DFT results

Q: What does DFT-LDA give for AsNbO<sub>4</sub> [Pmn2<sub>1</sub>, No. 31] (under uniaxial strain of +2.4% in the [001] direction, other dimensions fixed)?
A: The computed bandgap energy is 2.48 eV.